Simulation summary

Compound, Space group, Case, Method, Remark, Result
VCo4Ga3, -, "(100) film, about 8 Å thick ({110} on the underlying cubic axes)", r2SCAN, doubtful, mean density of states in a window of roughly ±0.2 eV centred on E_F 0.598 states/eV per atom; spin polarization around the Fermi energy 2.38 %; maximum local spin moment 1.058 μ_B
Ta5Nb4Pt, P4/mmm, -, HSE06, -, mean density of states in a window of roughly ±0.2 eV centred on E_F 0.875 states/eV per atom